At the GGA-PBEsol level, monoclinic ordered Hf0.4Ti0.6N (C2/m) (biaxially strained by -2.4% in the (001) plane) (remark: doubtful) shows an energy relative to the unstrained cell of 22.71 meV/atom. At the GGA-PBE level, rhombohedral BeSeTeZn (R3m) shows a formation energy of -0.6 eV per atom. At the GFN1-xTB (tight binding) level, rhombohedral C5Si4Ti (R3m) shows a hole mass (harmonic mean over directions) of 1.302 m_e. According to HSE06@PBE, monoclinic S5SeW3 (Cm) (biaxially strained by +1% in the (001) plane) has a computed band gap of 1.3 eV.